Computed values

amorphous In-Ga-Zn oxide (In:Ga:Zn = 2:1:3), O atom (bonded to 2 Ga and 1 Zn; 3.89 Å from the defect) at an O vacancy with two H 3.6 and 3.9 Å away (charge +2; as one H on metal and a hydroxyl; the missing O was bonded to 1 In and 3 Zn; the metals nearest to the vacant site are Zn at 1.7 Å, Zn at 2.2 Å, Zn at 2.2 Å, In at 2.5 Å and Zn at 3.0 Å); HSE06 on r2SCAN geometries (remark: such values missed their lab check; a learned potential made the glass); quadrupole coupling C_Q of ¹⁷O: 4.96 MHz
amorphous In-Zn oxide (In:Zn = 5:1), O atom (bonded to 3 In and 1 Zn; 3.80 Å from the defect) at an O vacancy (charge +2; the missing O was bonded to 1 In and 2 Zn; nearest metals Zn at 2.0 Å, Zn at 2.1 Å, In at 2.3 Å, Zn at 3.2 Å and In at 3.6 Å); LAK on r2SCAN geometries (remark: such values missed their lab check; a learned potential made the glass); quadrupole coupling C_Q of ¹⁷O: -1.54 MHz